Computed values

With r2SCAN+U shifted to the HSE06 gap, we obtain for Na$_4$VO$_4$ (P$\bar{1}$) a calculated absorption threshold measured from the band-gap energy of 0.22 eV, an E$_{onset}$ (direct absorption, α = 10/μm) of 5.57 eV, a direct-transition absorption coefficient α(589 nm) of 0.00 per μm and an ideal solar cell efficiency η (thickness L = 0.5 μm, direct absorption) of 10.1 %. Calculations on Ca$_4$RhPd$_3$ (P4/mmm) with DFT-r2SCAN yield a 400–700 nm absorption cross section per volume of a sphere in water in the small-particle limit of 38 μm²/μm³ and a 700–1350 nm absorption cross section per volume of a sphere in water in the small-particle limit of 4.7 μm²/μm³. With r2SCAN+rVV10 shifted to the HSE06 gap, we obtain for C$_{18}$H$_{10}$Cl$_2$ (P$\bar{1}$) a long-wavelength limit of the optical refractive index n$_∞$ of 2.16, an electronic part of the relative permittivity (ε$_{el}$) of 4.65, a n(589 nm) of 2.46, a double refraction at long wavelengths of 0.742, a Δn(589 nm) of 1.321 and an E$_{onset}$ (direct absorption, α = 1/μm) of 1.74 eV. Calculations on V$_3$TeI$_4$Br$_3$ (P1) with r2SCAN+U+rVV10 yield a T$_C$ of 60 K, a magnetic ordering temperature in the mean-field approximation of 217 K, a Curie–Weiss temperature of 215 K and an energy span of the magnon dispersion of 97 meV. With DFT-r2SCAN, we obtain for IrPt$_5$ (Cmmm) a reflectance (λ = 450 nm) of 73 %, a reflectance (λ = 550 nm) of 77 %, a reflectance (λ = 633 nm) of 78 % and a reflectance (λ = 650 nm) of 78 %. With DFT-r2SCAN, we obtain for Y3CuAl4 (Pmmn) an ε′(633 nm) of -2.6 and an imaginary relative permittivity (2nk) at 633 nm of 19. With r2SCAN+U, we obtain for CoFeCrO$_4$ (Imma) an effective density of states for holes at T = 300 K of 2.6e+20 cm⁻³, a ΔE to next VB (same spin) of 0.09 eV and an energy offset to the valence-band maximum of the other spin channel of 0.08 eV. Calculations on Ra$_2$La$_2$Cu$_2$Ti$_2$O$_{11}$ (P4/mmm) with DFT-r2SCAN yield a magnetic moment of 0.0 Bohr magnetons per atom.